Relaxed structures from a DFT study of these cases:
- an O vacancy with added H and F near the interface of SiO2 on the polar faces of 4H-SiC
- an O vacancy near the interface of SiO2 on the polar faces of 4H-SiC

They can include metastable forms and reference structures, such as a clean host or a free molecule. Learned potentials proposed many of the starting structures, and made any amorphous part.

A periodic cell (C91FH9O62Si120), relaxed in r2SCAN:
283
Lattice="11.0972 0 0 -0.4268 11.089 0 -0.8096 0.6209 25.9901" pbc="T T T"
C 4.047 4.63 0.5
C 4.921 1.631 0.64
C 3.159 7.621 0.624
C 7.952 1.036 0.729
C 0.958 5.298 0.719
C 6.148 6.857 0.689
C 8.27 9.017 0.701
C 10.841 0.106 0.757
C 1.876 2.378 0.752
C 10.004 3.047 0.778
C 7.024 3.885 0.767
C 9.171 6.062 0.816
C 0.175 8.284 0.797
C 5.292 9.81 0.78
C 2.307 10.557 0.754
Si 3.616 2.894 1.229
Si 2.742 5.849 1.164
Si 6.588 2.17 1.339
Si 5.728 5.124 1.283
Si 7.843 7.314 1.35
Si 4.868 8.079 1.326
Si 1.887 8.814 1.339
Si 7.025 10.315 1.262
Si 1.45 0.657 1.374
Si 0.597 3.575 1.375
Si 8.728 4.312 1.385
Si -0.235 6.581 1.43
Si 9.976 9.494 1.373
Si 4.024 11.039 1.356
Si 9.625 1.36 1.487
C 2.747 5.838 3.119
C 6.592 2.146 3.227
C 3.617 2.893 3.157
C 5.725 5.106 3.185
C 7.871 7.314 3.23
C 4.875 8.066 3.21
C 1.903 8.801 3.226
C 7.032 10.306 3.184
C 4.032 11.031 3.235
C 1.466 0.664 3.253
C 9.6 1.383 3.323
C 0.617 3.604 3.254
C 8.733 4.35 3.257
C -0.224 6.567 3.282
C 9.999 9.516 3.253
Si 5.308 3.382 3.834
Si 2.339 4.121 3.815
Si 7.436 5.588 3.847
Si 4.446 6.336 3.816
Si 1.496 7.068 3.846
Si 6.589 8.566 3.83
Si 6.17 0.424 3.853
Si 3.183 1.174 3.851
Si 0.209 1.891 3.914
Si 8.297 2.626 3.883
Si 10.444 4.839 3.885
Si 9.58 7.799 3.883
Si 3.605 9.302 3.859
Si 0.619 10.022 3.875
Si 8.725 10.745 3.891
C 6.175 0.412 5.747
C 5.317 3.376 5.736
C 2.348 4.121 5.728
C 7.446 5.589 5.738
C 4.457 6.339 5.721
C 1.499 7.07 5.743
C 6.594 8.56 5.73
C 3.189 1.168 5.755
C 0.208 1.892 5.789
C 8.302 2.626 5.763
C 10.449 4.845 5.763
C 9.59 7.802 5.765
C 3.613 9.299 5.754
C 0.628 10.025 5.769
C 8.73 10.749 5.772
Si 1.489 0.663 6.402
Si 9.586 1.39 6.38
Si 6.591 2.133 6.371
Si 3.619 2.889 6.382
Si 0.646 3.624 6.378
Si 8.735 4.356 6.365
Si 5.734 5.107 6.354
Si 2.768 5.84 6.379
Si -0.209 6.574 6.368
Si 7.87 7.321 6.356
Si 4.89 8.062 6.367
Si 1.915 8.795 6.389
Si 10.019 9.527 6.393
Si 7.021 10.272 6.39
Si 4.043 11.021 6.386
C 8.745 4.355 8.241
C 5.736 5.111 8.236
C -0.199 6.579 8.245
C 7.874 7.326 8.231
C 1.494 0.665 8.294
C 9.592 1.387 8.252
C 6.592 2.126 8.254
C 3.624 2.883 8.283
C 0.656 3.625 8.257
C 2.77 5.838 8.279
C 4.897 8.06 8.264
C 1.921 8.796 8.282
C 10.028 9.531 8.276
C 7.026 10.274 8.281
C 4.047 11.017 8.283
Si 10.052 3.102 8.848
Si 7.006 3.862 8.827
Si 9.177 6.111 8.825
Si 7.889 0.915 8.904
Si 4.893 1.647 8.937
Si 1.922 2.398 8.926
Si 4.046 4.606 8.918
Si 1.065 5.343 8.913
Si 6.177 6.829 8.887
Si 3.201 7.562 8.919
Si 0.214 8.298 8.904
Si 8.316 9.038 8.892
Si 5.319 9.78 8.921
Si 2.35 10.521 8.925
Si -0.649 11.261 8.909
C 10.066 3.09 10.709
C 7.005 3.86 10.672
C 9.184 6.118 10.674
C 7.895 0.919 10.807
C 1.923 2.406 10.832
C 4.055 4.607 10.827
C 1.068 5.338 10.825
C 6.184 6.828 10.787
C 3.21 7.563 10.826
C 0.218 8.292 10.796
C 8.328 9.032 10.778
C 5.327 9.778 10.829
C 2.356 10.524 10.823
C -0.647 11.268 10.804
C 4.896 1.648 10.867
Si 8.751 4.355 11.101
Si 1.494 0.673 11.423
Si 9.601 1.418 11.449
Si 6.626 2.177 11.418
Si 5.789 5.093 11.395
Si -0.238 6.56 11.408
Si 7.904 7.295 11.388
Si 1.92 8.797 11.433
Si 10.037 9.535 11.403
Si 7.055 10.263 11.406
Si 3.616 2.898 11.503
Si 0.618 3.616 11.459
Si 2.781 5.84 11.465
Si 4.917 8.053 11.472
Si 4.056 11 11.511
C 8.764 4.346 12.825
C 1.504 0.675 13.282
C 6.648 2.214 13.312
C 5.834 5.08 13.282
C -0.262 6.533 13.316
C 7.923 7.265 13.288
C 1.909 8.797 13.308
C 10.051 9.547 13.279
C 7.081 10.242 13.262
C 9.596 1.44 13.429
C 0.577 3.616 13.413
C 2.799 5.854 13.374
C 4.936 8.04 13.419
C 3.599 2.921 13.466
C 4.082 10.989 13.481
Si 7.655 5.435 13.805
Si 6.31 0.451 13.903
Si 8.373 2.88 13.866
Si 5.368 3.404 13.95
Si 10.216 4.79 13.86
Si 1.445 7.073 13.918
Si 9.614 7.809 13.869
Si 6.679 8.523 13.943
Si 0.649 10.042 13.901
Si 8.757 10.756 13.931
Si 3.188 1.156 13.997
Si 0.234 1.865 14
Si 4.57 6.282 13.954
Si 2.253 4.192 14.052
Si 3.586 9.201 14.069
C 8.732 4.397 15.151
H 6.819 0.612 15.257
H 1.282 7.14 15.367
O 9.522 7.932 15.505
O 0.703 10.215 15.549
O 2.928 1.097 15.626
O 5.513 3.558 15.596
O 4.78 6.09 15.59
O 6.96 8.585 15.583
O 8.745 10.492 15.568
O 0.392 1.646 15.668
O 1.956 4.49 15.664
O 3.312 8.833 15.661
Si 8.457 8.99 16.143
Si 1.518 0.559 16.244
H 8.71 4.433 16.238
F 4.803 10.975 16.32
Si 5.14 4.817 16.548
H 10.235 1.692 17.021
Si 2.366 5.09 17.122
O 2.466 6.707 17.175
Si 3.082 8.217 17.152
O 7.218 1.655 17.33
O 3.821 4.45 17.413
Si 5.988 0.616 17.51
O 6.182 5.16 17.732
O 8.622 8.907 17.724
O 4.545 8.21 17.838
O 1.195 11.498 17.847
O 9.827 1.479 17.872
O 4.745 1.466 18.066
O 2.085 9.099 18.082
Si 8.431 2.095 18.346
O 1.442 4.537 18.334
O 6.106 10.409 18.306
O 8.547 3.718 18.501
O 8.84 6.419 18.678
Si 5.511 8.996 18.852
Si 8.317 7.928 18.973
Si 1.438 10.307 18.952
O 6.715 7.989 19.216
Si 5.755 5.031 19.333
Si 4.407 2.221 19.443
O 2.838 2.549 19.463
Si 8.568 5.024 19.474
O 0.005 9.986 19.615
O 5.291 3.525 19.682
Si 1.75 3.699 19.7
H 4.732 5.997 19.723
O 8.039 1.435 19.773
O 0.383 3.002 20.208
O 7.123 5.215 20.176
O 4.676 9.425 20.154
O 2.412 10.641 20.23
O 9.046 8.515 20.277
O 4.832 1.135 20.559
O 9.664 4.835 20.638
Si 10.045 9.67 20.795
Si 3.937 10.692 20.825
O 2.311 4.665 20.9
O 9.179 10.96 21.249
Si 8.578 1.128 21.261
Si -0.648 3.594 21.318
O 9.408 2.443 21.742
O 0.985 6.713 21.774
O -0.268 9.057 22.077
O 7.277 0.845 22.2
Si 1.548 5.253 22.205
O 4.441 10.563 22.362
O 0.286 4.235 22.508
Si 0.145 7.67 22.771
Si 5.569 11.481 23.107
O 9.915 6.83 23.215
O 2.456 5.489 23.528
O 5.197 1.572 23.832
O 8.809 4.464 24.096
O 1.105 7.938 24.054
O 4.079 3.702 24.212
O 9.76 2.036 24.317
O 5.04 5.991 24.293
O 3.908 8.177 24.265
O 6.651 8.253 24.263
O 2.37 10.118 24.335
O 8.692 10.376 24.326
O -0.017 11.234 24.328
O 2.599 1.586 24.364
O 6.147 10.667 24.365
Si 9.56 5.885 24.471
Si 3.64 5.175 24.6
Si 4.052 2.208 24.748
Si 5.298 7.511 24.809
Si 2.418 8.563 24.767
Si 7.306 9.664 24.842
Si 1.481 11.32 24.903
Si 9.617 11.626 24.883
Si 8.787 3.123 25.042
O 7.436 2.14 25.32
O -0.119 5.672 25.277
O 8.515 6.763 25.357
H 0.987 3.009 25.647
H 6.247 4.494 25.662
H -0.653 8.86 25.692
H 4.446 10.44 25.679

A periodic cell (C91FH9O62Si120, charge +2), relaxed in r2SCAN:
283
Lattice="11.0972 0 0 -0.4268 11.089 0 -0.8096 0.6209 25.9901" pbc="T T T"
C 4.069 4.634 0.487
C 4.946 1.632 0.627
C 3.183 7.627 0.615
C 7.977 1.045 0.712
C 1.894 2.381 0.748
C 0.977 5.296 0.707
C 6.172 6.862 0.689
C 8.288 9.029 0.69
C 2.332 10.562 0.748
C 10.867 0.102 0.768
C 10.02 3.05 0.782
C 7.04 3.888 0.766
C 9.2 6.061 0.792
C 0.198 8.288 0.794
C 5.318 9.816 0.764
Si 3.636 2.9 1.214
Si 2.767 5.862 1.158
Si 6.598 2.175 1.334
Si 5.742 5.132 1.28
Si 7.858 7.334 1.343
Si 4.887 8.089 1.319
Si 1.91 8.825 1.332
Si 7.041 10.325 1.254
Si 4.045 11.046 1.346
Si 1.471 0.66 1.373
Si 0.609 3.575 1.377
Si 8.742 4.314 1.382
Si -0.214 6.599 1.435
Si 9.99 9.5 1.374
Si 9.645 1.362 1.488
C 2.758 5.84 3.115
C 6.605 2.146 3.223
C 3.63 2.895 3.15
C 5.736 5.108 3.184
C 7.888 7.315 3.225
C 4.888 8.07 3.205
C 1.915 8.804 3.223
C 7.046 10.31 3.179
C 4.047 11.033 3.23
C 1.48 0.666 3.255
C 9.611 1.385 3.324
C 0.628 3.607 3.255
C 8.743 4.355 3.254
C -0.212 6.568 3.281
C 10.011 9.516 3.256
Si 3.194 1.178 3.849
Si 5.315 3.386 3.833
Si 2.349 4.124 3.813
Si 7.442 5.593 3.848
Si 4.456 6.341 3.816
Si 1.508 7.075 3.847
Si 6.597 8.573 3.829
Si 6.177 0.428 3.854
Si 0.219 1.894 3.915
Si 8.305 2.631 3.883
Si 10.451 4.842 3.886
Si 9.587 7.806 3.888
Si 3.615 9.308 3.858
Si 0.628 10.027 3.876
Si 8.733 10.75 3.894
C 6.178 0.412 5.748
C 5.321 3.376 5.735
C 2.351 4.121 5.728
C 7.448 5.592 5.74
C 4.46 6.34 5.721
C 1.501 7.07 5.742
C 6.598 8.562 5.729
C 3.193 1.168 5.753
C 0.209 1.893 5.79
C 8.304 2.628 5.764
C 10.45 4.846 5.765
C 9.592 7.802 5.768
C 3.616 9.3 5.754
C 0.63 10.025 5.771
C 8.732 10.75 5.775
Si 1.492 0.663 6.402
Si 9.588 1.391 6.385
Si 6.594 2.132 6.376
Si 3.622 2.887 6.384
Si 0.648 3.624 6.38
Si 8.735 4.356 6.37
Si 5.737 5.105 6.359
Si 2.771 5.837 6.381
Si -0.207 6.573 6.373
Si 7.872 7.321 6.363
Si 4.893 8.061 6.37
Si 1.917 8.793 6.39
Si 10.021 9.527 6.4
Si 7.024 10.272 6.395
Si 4.046 11.021 6.389
C 8.734 4.356 8.247
C 5.729 5.11 8.242
C -0.208 6.58 8.248
C 7.865 7.33 8.238
C 1.485 0.668 8.291
C 9.581 1.388 8.258
C 6.585 2.124 8.259
C 3.618 2.884 8.284
C 0.648 3.627 8.26
C 2.764 5.84 8.279
C 4.891 8.061 8.265
C 1.912 8.794 8.28
C 10.016 9.533 8.282
C 7.019 10.276 8.287
C 4.04 11.018 8.285
Si 6.997 3.854 8.842
Si 9.169 6.111 8.834
Si 7.88 0.913 8.921
Si 4.888 1.646 8.946
Si 1.917 2.396 8.93
Si 10.043 3.103 8.857
Si 4.039 4.604 8.926
Si 1.059 5.344 8.919
Si 6.17 6.826 8.898
Si 3.196 7.561 8.925
Si 0.206 8.296 8.911
Si 8.304 9.04 8.91
Si 5.314 9.778 8.929
Si 2.34 10.517 8.921
Si -0.656 11.261 8.916
C 10.05 3.091 10.718
C 6.982 3.85 10.691
C 9.162 6.118 10.68
C 7.878 0.921 10.828
C 1.908 2.408 10.831
C 4.038 4.607 10.831
C 1.051 5.343 10.826
C 6.166 6.827 10.794
C 3.194 7.565 10.828
C 0.195 8.293 10.799
C 8.299 9.04 10.801
C 5.31 9.779 10.832
C 2.332 10.521 10.807
C -0.666 11.272 10.805
C 4.879 1.648 10.873
Si 8.724 4.36 11.117
Si 1.474 0.675 11.422
Si 5.766 5.095 11.414
Si -0.263 6.563 11.42
Si 7.88 7.299 11.41
Si 1.896 8.8 11.438
Si 10.012 9.542 11.419
Si 7.022 10.276 11.448
Si 9.583 1.425 11.472
Si 6.603 2.17 11.461
Si 3.596 2.902 11.52
Si 0.6 3.624 11.468
Si 2.76 5.845 11.476
Si 4.897 8.058 11.487
Si 4.02 10.996 11.497
C 8.742 4.328 12.839
C 1.486 0.669 13.27
C 5.815 5.072 13.291
C -0.293 6.532 13.318
C 7.902 7.262 13.3
C 1.879 8.794 13.305
C 10.017 9.552 13.284
C 7.027 10.269 13.328
C 9.586 1.445 13.44
C 6.619 2.179 13.385
C 0.56 3.62 13.4
C 2.779 5.854 13.376
C 4.915 8.044 13.424
C 4.026 10.974 13.422
C 3.578 2.916 13.475
Si 7.632 5.433 13.828
Si 6.183 0.428 13.926
Si 8.354 2.875 13.906
Si 10.192 4.79 13.874
Si 1.413 7.074 13.919
Si 9.588 7.817 13.896
Si 0.616 10.045 13.911
Si 3.164 1.145 13.993
Si 0.234 1.869 13.995
Si 5.337 3.409 13.999
Si 4.547 6.289 13.964
Si 6.655 8.519 13.984
Si 8.729 10.773 13.958
Si 2.228 4.193 14.061
Si 3.55 9.207 14.073
C 8.714 4.404 15.168
H 1.233 7.164 15.357
F 6.16 0.485 15.514
O 9.511 7.962 15.523
O 0.666 10.219 15.549
O 2.972 1.011 15.619
O 0.469 1.671 15.637
O 5.473 3.61 15.624
O 4.767 6.137 15.586
O 6.968 8.555 15.604
O 8.719 10.522 15.581
O 1.913 4.478 15.657
O 3.306 8.926 15.678
Si 8.447 9.023 16.178
Si 1.54 0.543 16.256
H 8.694 4.453 16.254
Si 5.11 4.877 16.575
H 10.457 1.974 16.911
Si 2.298 5.13 17.107
O 2.352 6.741 17.068
Si 3.007 8.223 17.139
O 3.771 4.545 17.415
O 7.489 1.752 17.5
O 6.174 5.216 17.731
O 8.667 9.001 17.749
O 5.959 10.287 17.66
O 10.144 1.806 17.809
O 4.447 8.082 17.84
O 1.211 11.489 17.85
O 4.872 1.466 18.01
Si 6.355 0.766 18.133
O 2.013 9.084 18.08
O 1.351 4.635 18.318
Si 8.748 2.315 18.378
O 8.723 3.94 18.491
Si 5.469 9.055 18.608
O 8.882 6.593 18.831
Si 8.288 8.084 19.028
Si 1.396 10.295 18.967
O 6.675 8.107 19.115
O 2.772 2.632 19.218
Si 4.338 2.282 19.32
Si 5.764 5.067 19.338
H 6.612 0.673 19.556
O 5.251 3.563 19.617
Si 1.712 3.754 19.646
Si 8.622 5.162 19.551
O -0.058 10.027 19.612
O 8.563 1.663 19.835
H 4.764 6.045 19.752
O 4.724 9.724 19.86
O 0.365 3.088 20.245
O 7.134 5.232 20.182
O 2.355 10.574 20.262
O 8.89 8.755 20.358
O 4.541 1.3 20.588
Si 3.907 10.794 20.736
O 9.671 4.94 20.757
O 2.354 4.675 20.852
Si 10.043 9.767 20.858
Si 8.753 1.27 21.368
Si -0.605 3.703 21.401
O 9.33 11.09 21.458
O 1.068 6.759 21.75
O 9.493 2.584 21.97
O 7.335 0.966 22.138
O -0.238 9.06 22.067
Si 1.643 5.299 22.168
O 4.557 10.582 22.218
O 0.38 4.323 22.555
Si 0.197 7.682 22.746
Si 5.633 11.512 23.015
O 9.97 6.833 23.201
O 2.561 5.54 23.486
O 5.215 1.54 23.803
O 8.839 4.476 24.112
O 1.138 7.95 24.05
O 4.133 3.703 24.211
O 5.111 5.987 24.309
O 3.949 8.175 24.262
O 6.7 8.246 24.28
O 2.429 10.131 24.334
O 8.743 10.363 24.342
O 6.207 10.674 24.271
O 0.02 11.222 24.333
O 2.619 1.601 24.362
O 9.801 2.034 24.378
Si 9.604 5.893 24.446
Si 3.7 5.181 24.576
Si 4.089 2.201 24.715
Si 2.456 8.57 24.747
Si 5.338 7.514 24.802
Si 7.335 9.677 24.814
Si 1.52 11.325 24.888
Si 9.66 11.613 24.891
Si 8.81 3.13 25.041
O 7.445 2.154 25.318
O -0.087 5.699 25.287
O 8.576 6.78 25.359
H 0.997 3.011 25.643
H 6.264 4.495 25.662
H -0.634 8.859 25.689
H 4.48 10.449 25.661

A periodic cell (C91FH9O62Si120), relaxed in r2SCAN:
283
Lattice="11.0972 0 0 -0.4268 11.089 0 -0.8096 0.6209 25.9901" pbc="T T T"
C 4.047 4.63 0.498
C 4.915 1.634 0.643
C 3.161 7.623 0.625
C 7.952 1.036 0.724
C 0.96 5.3 0.72
C 6.148 6.856 0.689
C 8.27 9.014 0.7
C 10.84 0.105 0.754
C 1.875 2.378 0.754
C 10.005 3.046 0.776
C 7.024 3.884 0.765
C 9.17 6.059 0.823
C 0.175 8.283 0.799
C 5.293 9.811 0.78
C 2.306 10.556 0.756
Si 3.614 2.895 1.232
Si 2.744 5.85 1.163
Si 6.586 2.169 1.334
Si 5.728 5.123 1.281
Si 4.87 8.08 1.326
Si 1.887 8.814 1.34
Si 7.027 10.314 1.258
Si 1.449 0.657 1.373
Si 0.597 3.575 1.374
Si 8.729 4.309 1.385
Si -0.234 6.58 1.432
Si 7.843 7.313 1.351
Si 9.976 9.492 1.37
Si 4.024 11.039 1.355
Si 9.625 1.359 1.484
C 2.749 5.837 3.119
C 6.593 2.144 3.224
C 3.618 2.893 3.158
C 5.727 5.104 3.184
C 7.873 7.312 3.231
C 4.878 8.065 3.21
C 1.905 8.799 3.227
C 7.034 10.305 3.182
C 4.034 11.03 3.235
C 1.467 0.662 3.253
C 9.602 1.381 3.32
C 0.618 3.603 3.254
C 8.734 4.347 3.257
C -0.221 6.565 3.284
C 10.001 9.514 3.252
Si 3.185 1.172 3.85
Si 5.31 3.38 3.833
Si 2.341 4.12 3.814
Si 7.438 5.585 3.846
Si 4.45 6.334 3.815
Si 1.498 7.066 3.846
Si 6.592 8.564 3.829
Si 6.172 0.422 3.851
Si 0.211 1.889 3.912
Si 8.298 2.624 3.881
Si 10.446 4.836 3.884
Si 9.582 7.797 3.881
Si 3.608 9.3 3.858
Si 0.621 10.02 3.873
Si 8.727 10.743 3.888
C 6.179 0.409 5.746
C 5.321 3.373 5.736
C 2.352 4.118 5.728
C 7.449 5.585 5.737
C 4.463 6.335 5.721
C 1.504 7.066 5.743
C 6.598 8.557 5.729
C 3.193 1.166 5.754
C 0.211 1.889 5.787
C 8.305 2.622 5.762
C 10.452 4.841 5.763
C 9.594 7.798 5.763
C 3.618 9.296 5.754
C 0.633 10.022 5.767
C 8.734 10.746 5.77
Si 1.494 0.66 6.399
Si 9.59 1.386 6.377
Si 6.594 2.13 6.37
Si 3.623 2.886 6.381
Si 0.65 3.62 6.375
Si 8.737 4.352 6.364
Si 5.739 5.103 6.354
Si 2.773 5.837 6.377
Si -0.205 6.57 6.365
Si 7.874 7.316 6.353
Si 4.895 8.059 6.365
Si 1.92 8.792 6.386
Si 10.023 9.523 6.389
Si 7.025 10.269 6.387
Si 4.047 11.019 6.384
C 9.597 1.383 8.249
C 8.748 4.349 8.241
C 5.742 5.105 8.239
C -0.193 6.574 8.241
C 7.879 7.32 8.228
C 1.5 0.661 8.291
C 6.596 2.122 8.254
C 3.631 2.879 8.283
C 0.662 3.62 8.254
C 2.778 5.835 8.278
C 4.904 8.056 8.262
C 1.929 8.792 8.279
C 10.035 9.527 8.271
C 7.032 10.27 8.279
C 4.053 11.015 8.283
Si 10.057 3.099 8.843
Si 7.011 3.854 8.832
Si 9.183 6.105 8.821
Si 7.893 0.912 8.901
Si 4.9 1.644 8.937
Si 1.928 2.394 8.923
Si 4.052 4.601 8.918
Si 1.072 5.338 8.907
Si 6.183 6.824 8.886
Si 3.209 7.558 8.917
Si 0.222 8.292 8.897
Si 8.323 9.031 8.883
Si 5.324 9.776 8.917
Si 2.357 10.517 8.922
Si -0.643 11.257 8.902
C 10.073 3.086 10.703
C 7.009 3.849 10.683
C 9.191 6.109 10.67
C 7.901 0.915 10.806
C 1.931 2.401 10.83
C 4.062 4.601 10.829
C 1.077 5.333 10.818
C 6.191 6.823 10.787
C 3.22 7.559 10.826
C 0.231 8.284 10.787
C 8.338 9.022 10.767
C 5.334 9.774 10.825
C 2.365 10.52 10.823
C -0.639 11.263 10.794
C 4.903 1.644 10.874
Si 8.758 4.347 11.102
Si 1.499 0.668 11.417
Si 9.61 1.415 11.438
Si 6.631 2.166 11.432
Si 5.794 5.088 11.399
Si -0.228 6.552 11.398
Si 7.913 7.286 11.383
Si 1.93 8.792 11.432
Si 10.05 9.526 11.386
Si 7.067 10.252 11.389
Si 3.62 2.895 11.508
Si 0.625 3.612 11.452
Si 2.788 5.836 11.46
Si 4.926 8.05 11.473
Si 4.063 10.995 11.506
C 8.767 4.333 12.827
C 7.095 10.231 13.241
C 1.509 0.67 13.275
C 5.84 5.075 13.286
C -0.251 6.523 13.301
C 7.937 7.254 13.281
C 1.922 8.797 13.311
C 10.065 9.534 13.25
C 9.606 1.437 13.406
C 6.648 2.187 13.361
C 0.583 3.613 13.4
C 2.808 5.853 13.367
C 4.949 8.045 13.425
C 3.601 2.919 13.476
C 4.094 10.989 13.496
Si 7.664 5.426 13.807
Si 6.318 0.412 13.869
Si 8.388 2.869 13.874
Si 10.225 4.783 13.854
Si 1.452 7.07 13.906
Si 9.631 7.799 13.854
Si 6.704 8.512 13.946
Si 0.651 10.039 13.897
Si 8.785 10.75 13.901
Si 3.182 1.155 14.005
Si 0.236 1.865 13.987
Si 5.365 3.408 13.974
Si 2.252 4.196 14.047
Si 4.576 6.289 13.951
Si 3.596 9.206 14.076
C 8.749 4.389 15.154
F 6.914 0.392 15.373
H 1.282 7.154 15.35
O 9.563 7.916 15.488
O 0.681 10.217 15.542
O 8.847 10.486 15.525
O 2.888 1.08 15.626
O 5.499 3.624 15.609
O 1.93 4.513 15.649
O 4.778 6.145 15.588
O 7.027 8.582 15.576
O 0.365 1.658 15.652
O 3.348 8.944 15.694
H 5.052 1.076 16.099
Si 8.528 9.009 16.124
Si 1.468 0.565 16.246
H 8.733 4.429 16.242
Si 5.118 4.878 16.562
H 10.106 1.826 17.005
Si 2.33 5.148 17.097
O 2.441 6.761 17.114
Si 3.017 8.28 17.16
Si 5.84 0.949 17.299
O 3.782 4.508 17.4
O 7.071 2.003 17.452
O 5.894 10.505 17.639
O 8.761 8.994 17.697
O 1.57 0.446 17.849
O 9.696 1.591 17.845
O 6.141 5.233 17.755
O 4.415 8.284 17.952
O 1.95 9.121 18.045
O 1.375 4.657 18.306
O 4.684 1.38 18.351
Si 8.35 2.25 18.413
Si 5.5 9.274 18.613
O 8.551 3.853 18.65
O 8.775 6.557 18.757
Si 8.303 8.097 18.958
O 6.703 8.28 19.029
Si 1.408 10.348 18.958
Si 5.673 5.142 19.348
O 2.715 2.657 19.418
Si 4.284 2.337 19.566
Si 8.495 5.182 19.578
O 5.182 3.648 19.707
Si 1.651 3.818 19.677
H 4.653 6.13 19.685
O -0.006 10.075 19.678
O 8.009 1.475 19.8
O 4.937 9.964 19.945
O 0.254 3.179 20.179
O 7.019 5.363 20.218
O 2.45 10.628 20.191
O 8.963 8.684 20.299
O 9.562 5.016 20.778
Si 10.017 9.775 20.845
Si 3.947 10.878 20.81
O 4.548 1.407 20.86
O 2.257 4.747 20.884
Si 8.555 1.218 21.295
O 9.206 11.091 21.325
Si -0.729 3.733 21.352
O 9.333 2.571 21.759
O 0.972 6.783 21.794
O -0.317 9.107 22.112
O 7.258 0.906 22.227
Si 1.527 5.317 22.214
O 4.476 10.545 22.316
O 0.262 4.309 22.53
Si 0.118 7.723 22.794
Si 5.559 11.478 23.109
O 9.901 6.865 23.237
O 2.459 5.521 23.526
O 5.171 1.534 23.871
O 8.816 4.468 24.098
O 1.086 7.979 24.074
O 4.066 3.701 24.203
O 9.762 2.031 24.311
O 5.042 5.987 24.295
O 3.906 8.174 24.265
O 6.654 8.242 24.265
O 2.393 10.135 24.342
O 8.692 10.369 24.327
O -0.017 11.217 24.332
O 2.571 1.602 24.375
O 6.146 10.652 24.355
Si 9.561 5.892 24.476
Si 3.638 5.178 24.595
Si 4.032 2.211 24.752
Si 5.298 7.508 24.808
Si 2.421 8.576 24.77
Si 7.305 9.656 24.839
Si 1.479 11.322 24.906
Si 9.617 11.62 24.879
Si 8.791 3.122 25.037
O 7.44 2.138 25.316
O -0.116 5.678 25.278
O 8.512 6.759 25.366
H 0.987 3.01 25.649
H 6.249 4.494 25.661
H -0.65 8.857 25.695
H 4.449 10.443 25.679
